DFT results

Sn₃ZnO₄ (Amm2, No. 38), biaxial ε∥ = -3%, (001) plane / r²SCAN+D3(BJ) / lowest ω_opt(Γ) (< 0 if imaginary): 77.66 cm-1
LuScSi₂O₇ (C2, No. 5) / revPBE0 (remark: doubtful: it includes the strain energy of another functional's geometry) / mixing energy relative to Sc₂Si₂O₇ and Lu₂Si₂O₇ in the C2/m structure: 1.489 meV per atom
Ca2Al2Se5 (P-3m1), +1% biaxial strain in the (0001) plane / MACE-MPA-0+D3(BJ) (machine-learned potential) / lowest ω_opt(Γ) (< 0 if imaginary): 33.15 cm-1
ordered Ge₀.₇₅Si₀.₂₅ (P4̄m2, No. 115), at p = 6 GPa / Tersoff (force field) / atomic volume: 20.6 A^3/atom
BaCa₂Ta₂O₈ (R3m, No. 160) / WC / atomic volume: 15.4 A^3/atom
TiTaWAl (F4̄3m, No. 216) / DFT-PBEsol / isotropic Poisson ratio (VRH): 0.355 / longitudinal sound velocity vl (polycrystalline): 4.909 km s⁻¹ / polycrystalline transverse sound velocity: 2.330 km s⁻¹ / elastic-constant Debye temperature TD: 309.1 K
In₃GaSe₃S (Cm, No. 8), +1.5% uniaxial deformation along [001], cell otherwise fixed / r²SCAN+D3(BJ) / average nearest-neighbor distance: 2.537 Å / shortest Se–neighbor distance in the first coordination shell: 2.467 Å / longest Se bond length in the first coordination shell: 2.669 Å
ZrWS₂Te₂ (P3m1, No. 156) / rVV10 / D(E) averaged from about 0.2 eV below to about 0.2 eV above EF: 0.446 states/eV per atom
Zn₂AsI (I4̄2d, No. 122) / DFT-PBEsol / atomic volume: 26.6 A^3/atom
WRu₂Ga (P4/mmm, No. 123) / DFT-HSE06 / lowest ω_opt(Γ) (< 0 if imaginary): 159.9 cm-1
Ru₄Zn₂SnGe (P4/mmm, No. 123) / DFT-HSE06 / D(E) averaged from about 0.2 eV below to about 0.2 eV above EF: 0.685 states/eV per atom
Li₃AgSn₂O₆ (P2₁, No. 4) / DFT-r2SCAN / density ρ: 4.731 g/cm³ / average nearest-neighbor distance: 1.988 Å / lattice parameter along the a axis: 6.629 Å / b: 4.642 Å / c lattice constant: 10.54 Å / interaxial angle β in the conventional cell: 91.01 deg
RbBeAs (P6̄m2, No. 187) / DFT-PBEsol / lowest ω_opt(Γ) (< 0 if imaginary): 81.95 cm-1
LaGe2 (I41/amd), on the lattice of LaSi2 / DFT-r2SCAN / lowest ω_opt(Γ) (< 0 if imaginary): 65.08 cm-1
Mg2AsN3 (Cmc21) / DFT-r2SCAN / conduction-band effective mass: 0.29 m_e
Pb4SnS3Se2 (Imm2), -3% biaxial strain in the (100) plane / SevenNet-l3i5 (machine-learned potential) / total energy per atom referenced to zero strain: 13.65 meV per atom / ⟨σ∥⟩ (tension positive): -2.726 GPa
CuAgIn₂S₂Se₂ (P1, No. 1) / MACE-MPA-0 (machine-learned potential) (remark: without LO-TO splitting) / highest optical phonon frequency at Γ: 284 cm-1
Si₅C (Imm2, No. 44), at p = 6 GPa / DFT-PBEsol / atomic volume: 15.4 A^3/atom
NbPdAl (P63/mmc) / DFT-PBEsol / compression modulus: 176 GPa
BaAuSi₃ (I4mm, No. 107) / HISS+SOC / atomic volume: 20.1 A^3/atom
AlGa3Se6 (P1), on the lattice of AlGa3S6 / DFT-r2SCAN / lowest ω_opt(Γ) (< 0 if imaginary): 54.07 cm-1
Na₄H₃F (I4/mmm, No. 139) / DFT-HSE06 / atomic volume: 13.4 A^3/atom
silicon disulfide (P3₂21, No. 154), at p = 4.5 GPa / DFT (LDA) / lowest ω_opt(Γ) (< 0 if imaginary): 79.89 cm-1 / average ε∞: 7.380 / long-wavelength index of refraction (isotropic average): 2.717 / ne − no: 0.193
Zn₂SCl₂ (P3̄m1, No. 164) / DFT (LDA) / formation energy: -1.06 eV per atom